DFT results

Within HSE, Mn on Ga's site in wurtzite GaN [P63mc] (charge +2, spin 1, about C3v symmetry, nucleus: N with 1 Mn at 1.81 Å and 3 Ga at 2.04 Å, 1.81 Å from the atom with the most spin, mean of 4 alike) is found to have a N_p↑ − N_p↓ in the atom's PAW sphere of -0.068 electrons.

The phosphorus–carbon complex (P_Si–C_Si) in quartz (silica) [P3₂21, No. 154] (charge 0, spin 1/2, about C1 symmetry, nucleus: O with 2 Si at 1.60 Å, 2.89 Å from the atom with the most spin) was studied in HSE (remark: this charge is never the stable one), where its N_p↑ − N_p↓ in the atom's PAW sphere equals 0.010 electrons.